First-principles data

compound; system; method; remark; energy barrier relative to the adsorbed reactants [eV]; E_TS relative to the separated reactants [eV]; transition-state energy relative to the adsorbed products [eV]
α-cristobalite SiO2(101) with 4.9 single silanols per nm²; "reaction O-SiHMe2* + H2O → O-SiMe2(OH)* + H2 (co-reactant's ligand exchange; following O-H* + SiH2Me2 → O-SiHMe2* + H2; the grafted Si is bonded to one O of the surface), 1.63 nm² cell"; HSE06-D3(BJ)//r2SCAN+rVV10; r2SCAN+rVV10 missed its lab check on barriers; 1.52; 0.87; 2.24